{"compound": "monoclinic Pt3VS3Se5", "space_group": "No. 8", "system": "freestanding sheet, layer number N = 1", "method": "HSE06+D3(BJ)", "remark": "doubtful: this k-mesh is coarse for a metal", "electron affinity [eV]": 4.96}
{"compound": "tetragonal ordered Mg0.8Zn0.2Se (1 0 0)", "space_group": "No. 119", "system": "8.3-Å-thick slab", "method": "DFT (PBEsol)", "electron affinity [eV]": 3.69}
{"compound": "tetragonal Al3PAs2 (1 0 0)", "space_group": "No. 119", "system": "6.0-Å-thick slab", "method": "HSE06 hybrid DFT", "electron affinity [eV]": 4.99}
{"compound": "AgP2VS6", "system": "Zn incorporated on the P sublattice in a sheet, substitution level 1/4", "method": "DFT (PBEsol)", "remark": "not the ground state; doubtful", "electron affinity [eV]": 5.63}
{"compound": "TlCu3Se2", "system": "(100) film, about 14 Å thick", "method": "DFT (PBEsol)", "electron affinity [eV]": 3.90}
{"compound": "orthorhombic ordered AgCl0.5Br0.5 (0 1 0)", "space_group": "No. 42", "system": "11.8-Å-thick slab", "method": "PBEsol+D3(BJ)", "electron affinity [eV]": 4.39}
{"compound": "CaBa2TeO6", "system": "(110)-oriented slab, film thickness ~12 Å", "method": "r2SCAN meta-GGA", "electron affinity [eV]": 2.55}
{"compound": "Zn3SSeTe", "space_group": "Imm2", "system": "(100) surface, 6.1 Å film", "method": "r2SCAN meta-GGA", "electron affinity [eV]": 3.52}
{"compound": "SiP", "space_group": "R3m", "system": "sheet, 2 layers", "method": "HSE06+D3", "electron affinity [eV]": 4.35}
{"compound": "monoclinic ordered Ga0.2Al0.8P0.4Sb0.6 (0 1 0)", "space_group": "No. 8", "system": "6.2-Å-thick slab", "method": "HSE03", "electron affinity [eV]": 4.87}
{"compound": "monoclinic BeLiN (0 0 1)", "space_group": "No. 14", "system": "4.7-Å-thick slab", "method": "DFT (PBEsol)", "electron affinity [eV]": 3.96}
{"compound": "hexagonal BiK2Rb (11-20)", "space_group": "No. 187", "system": "15.4-Å-thick slab", "method": "HSE06 hybrid DFT", "electron affinity [eV]": 2.49}